According to r²SCAN, the W-for-Al substitution at the coincidence-type interphase boundary between (111)-oriented Al3Sc and (0001)-oriented Ru (replacing aluminum 1.1 Å away from the interface, one solute atom every 0.87 nm², ruthenium strained 2.7% and 2.7% to fit a 3:13 ratio of surface cells at 16.1° rotation) (remark: not checked against measurements; an idealized interface, with no sites tried inside the Ru) has a bulk-to-segregation-site energy difference for the solute, substitutional in bulk Al3Sc as reference (negative = exothermic segregation) of 0.04 eV.
At the r²SCAN level, Ru replacing Sc at the coincidence heterointerface of Al3Sc(111) and the Ti-terminated (111) face of TiN (solute replacing Sc, d = 1.3 Å from the interface plane, solute density 1/0.87 nm⁻², coincidence cell 1:4, twist 0°, ε(TiN) = -3.4%, -3.4%) (remark: not checked against measurements; an idealized interface, with no sites tried inside the TiN) shows a bulk-to-segregation-site energy difference for the solute, substitutional in bulk Al3Sc as reference (negative = exothermic segregation) of -1.36 eV.
According to RPBE, Al3Sc (L12, Cu3Au structure type), Σ5 (310)[001] symmetric tilt GB, Zn on Al site (area per solute atom of 1.06 nm²) (remark: not checked against measurements) has a ΔE_seg for the lowest-energy segregation site, bulk Al3Sc substitutional reference (negative = attractive) of -0.20 eV.
At the r2SCAN+rVV10 level, Ru-for-Al substitution at the Al3Sc(111)‖bilayer-graphene coincidence interface (solute replacing Al at its most compressed site, area per solute 0.87 nm², 3:16 surface unit-cell matching, misorientation 30°, graphene ε = 1.8% / 1.8%) (remark: not checked against measurements; an idealized interface, with no sites tried inside the graphene; a lower, rearranged form isn't counted) shows a bulk-to-segregation-site energy difference for the solute, substitutional in bulk Al3Sc as reference (negative = exothermic segregation) of 0.41 eV.